Computed values

LuMn4Si3 (Cmcm, no. 63) | r2SCAN (remark: the magnetic order is undecided) | largest atomic magnetic moment: 2.99 Bohr magnetons | saturation magnetic polarisation Js: 1.06 T | abs((N_↑ − N_↓)/(N_↑ + N_↓)) at EF: 11 % | min(E_non-FM) − EFM: 3 meV per magnetic atom
CuNi2O3 (Ama2) | r²SCAN+U | largest atomic magnetic moment: 1.63 Bohr magnetons | saturation magnetic polarisation Js: 0.00 T | min(E_non-FM) − EFM: -31 meV per magnetic atom
AgMo(PO4)F2 (P-1) | r²SCAN+rVV10 | largest atomic magnetic moment: 1.01 Bohr magnetons | saturation magnetic polarisation Js: 0.00 T | min(E_non-FM) − EFM: -2 meV per magnetic atom
MnOs (Pm-3m, no. 221) | r2SCAN (remark: the magnetic order is undecided) | largest atomic magnetic moment: 3.26 Bohr magnetons | saturation magnetic polarisation Js: 1.31 T | abs((N_↑ − N_↓)/(N_↑ + N_↓)) at EF: 81 %
TaVRu2 (Fm-3m, no. 225) | r2SCAN | largest atomic magnetic moment: 1.56 Bohr magnetons | saturation magnetic polarisation Js: 0.00 T | abs((N_↑ − N_↓)/(N_↑ + N_↓)) at EF: 0.00 % | min(E_non-FM) − EFM: -122 meV per magnetic atom
La5Ni2As (C2/c, no. 15) | r2SCAN (remark: the magnetic order is undecided) | largest atomic magnetic moment: 0.02 Bohr magnetons | saturation magnetic polarisation Js: 0.01 T | abs((N_↑ − N_↓)/(N_↑ + N_↓)) at EF: 2 %
Mn3NiSi4 (R3) | r2SCAN | largest atomic magnetic moment: 1.85 Bohr magnetons | saturation magnetic polarisation Js: 0.66 T | abs((N_↑ − N_↓)/(N_↑ + N_↓)) at EF: 73 % | min(E_non-FM) − EFM: 11 meV per magnetic atom
CrWF7 (P21, no. 4) | r²SCAN+U+rVV10 (remark: the magnetic order is undecided) | largest atomic magnetic moment: 2.43 Bohr magnetons | saturation magnetic polarisation Js: 0.15 T | min(E_non-FM) − EFM: -2 meV per magnetic atom
SrFeAsO (Imm2, no. 44) | r2SCAN | largest atomic magnetic moment: 3.62 Bohr magnetons | saturation magnetic polarisation Js: 0.00 T | min(E_non-FM) − EFM: -254 meV per magnetic atom
V2AlAs3 (Amm2, no. 38) | r²SCAN+rVV10 (remark: the magnetic order is undecided) | largest atomic magnetic moment: 1.73 Bohr magnetons | saturation magnetic polarisation Js: 0.03 T | abs((N_↑ − N_↓)/(N_↑ + N_↓)) at EF: 2 % | min(E_non-FM) − EFM: -39 meV per magnetic atom
VCu (P4/nmm, no. 129) | r2SCAN | largest atomic magnetic moment: 1.34 Bohr magnetons | saturation magnetic polarisation Js: 0.00 T | abs((N_↑ − N_↓)/(N_↑ + N_↓)) at EF: 0.00 % | min(E_non-FM) − EFM: -37 meV per magnetic atom
BaMo2O6 (R3m, no. 160) | r2SCAN | largest atomic magnetic moment: 0.54 Bohr magnetons | saturation magnetic polarisation Js: 0.17 T | abs((N_↑ − N_↓)/(N_↑ + N_↓)) at EF: 100 % | min(E_non-FM) − EFM: 5 meV per magnetic atom
Ru2AgGe (P63/mmc, no. 194) | r2SCAN (remark: the magnetic order is undecided) | largest atomic magnetic moment: 0.32 Bohr magnetons | saturation magnetic polarisation Js: 0.13 T | abs((N_↑ − N_↓)/(N_↑ + N_↓)) at EF: 31 % | min(E_non-FM) − EFM: 1 meV per magnetic atom
RuIrO5 (P-1) | r²SCAN+rVV10 | largest atomic magnetic moment: 0.73 Bohr magnetons | saturation magnetic polarisation Js: 0.00 T | abs((N_↑ − N_↓)/(N_↑ + N_↓)) at EF: 0.00 % | min(E_non-FM) − EFM: -7 meV per magnetic atom
K5Ti3F14 (P4/mnc, no. 128) | r²SCAN+U (remark: the magnetic order is undecided) | largest atomic magnetic moment: 0.72 Bohr magnetons | saturation magnetic polarisation Js: 0.10 T | min(E_non-FM) − EFM: 0.0 meV per magnetic atom
La2Th2Pu (Immm, no. 71) | r²SCAN+rVV10 | largest atomic magnetic moment: 5.38 Bohr magnetons | saturation magnetic polarisation Js: 0.00 T | abs((N_↑ − N_↓)/(N_↑ + N_↓)) at EF: 0.00 % | min(E_non-FM) − EFM: -59 meV per magnetic atom